Compound, Space group, System, Method, Remark, Result
V6O7, R-3, "double counting: following, bands: r2scan, kelvin: 600", r²SCAN+DMFT at 600 K, -, paramagnet's power factor at 600 K by DMFT 15.6 μW/(cm K²)
NiPtO2, R-3m, "u: 6.0, double counting: following, bands: r2scan, kelvin: 600", r²SCAN+DMFT at 600 K with U = 6 eV, with mostly assumed scattering, paramagnet's power factor at 600 K by DMFT 0.1 μW/(cm K²); paramagnet's electronic thermal conductivity at 600 K by DMFT 64.4 W/(m K)
KBa3Mn6Ga2As8, P-3m1, "j: 1.1, double counting: fixed, bands: r2scan, kelvin: 600", r²SCAN+DMFT at 600 K with J = 1.1 eV and a fixed double counting, sensitive to the assumed scattering, paramagnet's power factor at 600 K by DMFT 0.2 μW/(cm K²)
Nb4Fe5Sb4, P-43m, "j: 0.2, double counting: fixed, bands: r2scan, kelvin: 600", r²SCAN+DMFT at 600 K with J = 0.2 eV and a fixed double counting, "with mostly assumed scattering, and sensitive to the k-mesh", paramagnet's power factor at 600 K by DMFT 12.0 μW/(cm K²); paramagnet's electronic thermal conductivity at 600 K by DMFT 1.7 W/(m K)
Co5CdIn10, P2/m, -, r²SCAN+DMFT at 600 K with a fixed double counting, with mostly assumed scattering, paramagnet's power factor at 600 K by DMFT 4.5 μW/(cm K²); paramagnet's electronic thermal conductivity at 600 K by DMFT 7.1 W/(m K)
Fe6GeTe6S2, C222, -, r²SCAN+DMFT at 600 K with a fixed double counting, with mostly assumed scattering, paramagnet's power factor at 600 K by DMFT 1.5 μW/(cm K²); paramagnet's electronic thermal conductivity at 600 K by DMFT 4.4 W/(m K)
Ba2Sr2NiCrOs2O12, R-3m, "double counting: following, bands: r2scan, kelvin: 600", r²SCAN+DMFT at 600 K, with mostly assumed scattering, paramagnet's power factor at 600 K by DMFT 0.9 μW/(cm K²); paramagnet's electronic thermal conductivity at 600 K by DMFT 6.1 W/(m K)
CoCu, P-3m1, "double counting: fixed, bands: r2scan, kelvin: 600", r²SCAN+DMFT at 600 K with a fixed double counting, with mostly assumed scattering, paramagnet's power factor at 600 K by DMFT 0.0 μW/(cm K²); paramagnet's electronic thermal conductivity at 600 K by DMFT 42.2 W/(m K)
Sr3MnV2O8, Pmc21, "double counting: following, bands: pbesol, kelvin: 600", PBEsol+DMFT at 600 K, with mostly assumed scattering, paramagnet's power factor at 600 K by DMFT 0.5 μW/(cm K²); paramagnet's electronic thermal conductivity at 600 K by DMFT 4.7 W/(m K)
Sc2FeC2, I4/mmm, "double counting: fixed, bands: r2scan, kelvin: 600", r²SCAN+DMFT at 600 K with a fixed double counting, with mostly assumed scattering, paramagnet's power factor at 600 K by DMFT 0.2 μW/(cm K²); paramagnet's electronic thermal conductivity at 600 K by DMFT 14.1 W/(m K)